Calculated properties

MoSi2-type Ti2Pd(101) surface, 8.8 Å thick layer by r2SCAN+SOC → DOS within ~0.2 eV of EF 1.006 states/eV per atom
monoclinic Au2Ag3In2 (C2/m), silver-site palladium (Pd_Ag) (next to 5 Ag, 4 Au and 3 In), 1 out of 12 by DFT (r2SCAN) → unit cell dimension a 9.749 Å, lattice parameter b 4.070 Å, c-axis lattice parameter 6.609 Å, average distance from the dopant site to its 12 nearest neighbors 2.948 Å, ΔV_atom/V_atom -1.107 %
Ni2Cu7 (P-31m), (10-10) surface, 11.2 Å film by hybrid DFT (HSE06) → DOS within ~0.2 eV of EF 0.399 states/eV per atom
orthorhombic Fe4PtNi(110) surface (Pmmm), 8.3 Å thick layer by PET-OMat-S (machine-learned potential) → surface energy σ 1.94 J/m2
FeCoPt (Imm2), (100) surface, 3.9 Å film by DFT (r2SCAN) → work function 4.55 eV
hexagonal Hf4ZnC2Sb (P-6m2), neutral vacant hafnium site (Va_Hf) (site 1 of 2), 32-atom host supercell by DFT-PBEsol → DOS within ~0.4 eV of EF 0.478 states/eV per atom
Co3Pt2Al (P4/mmm) by MS0 → total magnetic moment per atom 0.87 μ_B/atom
trigonal Cd5HgS2Se4 (P3), sulfur-site antimony (Sb_S) (next to 3 Cd and 1 Hg), 16.7% Sb-doped by DFT (r2SCAN) → unit cell dimension a 7.444 Å, c-axis lattice parameter 7.064 Å, average distance from the dopant site to its 4 nearest neighbors 2.753 Å, ΔV_atom/V_atom 1.731 %
tetragonal Yb2FeS4 (I4_1/amd) by DFT (r2SCAN) → DOS within ~0.4 eV of EF 0.945 states/eV per atom, spin polarisation in the vicinity of the Fermi level 15.56 %, max. atomic spin moment ms 3.683 Bohr magnetons
Al4P2AsSb (P3m1), (11-20) surface, 10.0 Å film by BEEF-vdW → conduction band minimum below the vacuum level 4.03 eV
monoclinic Ag8AlGa5 (Pm) by PET-MAD-S 1.6 (machine-learned potential) → formation energy per atom 0.03 eV/atom
tetragonal MnSn4Te5(110) surface (I4), 6.9 Å thick layer by HSE12s (remark: not the ground state) → max. atomic spin moment ms 4.699 Bohr magnetons